Computed values

| compound | case | theory | remark | result |
|---|---|---|---|---|
| hydroxylated α-cristobalite SiO2(101) (single silanols, 4.9 OH/nm²) | band of the O-H stretch of weakly hydrogen-bonded OH bonded to Si (the lower in wavenumber of 2 such; 2 modes per cell) at the reacting site before the step O-HfCl3* + Me2NNH2 → O-HfCl2(NHNMe2)* + HCl (earlier: HfCl4 binds at O-H and loses Cl as HCl), 1.6 nm² supercell | PBEsol | not checked against measurements | out-of-plane IR intensity per cell 32 km/mol |
| β-Si3N4(10-10) with 4.5 NH2 and 4.5 NH per nm² | band of the antisymmetric N-C stretch of CH3 bonded to N (3 modes per cell) at the reacting site after the step N-H* + Hf(NMe2)4 → N-Hf(NMe2)3* + HNMe2, 1.3 nm² cell | r2SCAN+rVV10 | not checked against measurements; the product may have lower forms | out-of-plane IR intensity per cell 18 km/mol |
| bare β-Ga2O3(010) | band of the rock of CH3 bonded to Si (mixed with the antisymmetric Si-C stretch of CH3 bonded to Si; the 3rd highest in wavenumber of 3 such; 2 modes per cell) at the reacting site after the step SiMe3(NMe2) → SiMe3* + NMe2*, 1.4 nm² cell | PBEsol | not checked against measurements; the product may have lower forms | out-of-plane IR intensity per cell 1.1 km/mol |
| a-HfO2 (6.7 OH/nm²) | band of the bend of OH bonded to two Hf (the 3rd highest in wavenumber of 5 such; 2 modes per cell) at the reacting site after the step O-H* + O-HfCl3* → (O)2HfCl2* + HCl (earlier: HfCl4 binds at O-H and loses Cl as HCl), 1.2 nm² supercell | r2SCAN+rVV10 | not checked against measurements; one small patch, and a learned potential made the glass; the product may have lower forms | out-of-plane IR intensity per cell 11 km/mol |
| bare iridium (111) substrate | band of the rock of CH3 bonded to O (2 modes per cell) at the reacting site before the step OMe* + H* → MeOH (earlier: MeOH dissociates at a bond to H), 1.0 nm² supercell | PBEsol | not checked against measurements | out-of-plane IR intensity per cell 5.2 km/mol |
| H-passivated Si(100)-2×1 surface made up of H–Si–Si–H dimers | band of the bend of SiH bonded to three Si (6 modes per cell) at the reacting site before the step Si-H* + Hf(NEt2)4 → Si-Hf(NEt2)3* + HNEt2, 1.2 nm² supercell | PBEsol | not checked against measurements | out-of-plane IR intensity per cell 0.4 km/mol |
| a-InGaZnO4 (6.9 OH/nm²) | band of the twist of SiH2 bonded to N and O (mixed with the C-C stretch of CH3 bonded to C; one mode per cell) at the reacting site before the step O-H* + O-SiH2(NHtBu)* → (O)2SiH2* + tBuNH2 (earlier: SiH2(NHtBu)2 binds at O-H and loses NHtBu as tBuNH2), 1.2 nm² supercell | PBEsol | not checked against measurements; one small patch, and a learned potential made the glass; rough, from few k-points | I_IR per cell (in-plane, x + y) 5.2 km/mol |